HLE17 predicts that tetragonal Al$_{4}$GaN$_{2}$P$_{3}$ [#119] has a calculated band gap of 0.6 eV.
LDA predicts that HgZn3SeTe3 [Pmm2] (+3.38% shear strain between [100] and [010]) has a calculated band gap of 0.4 eV.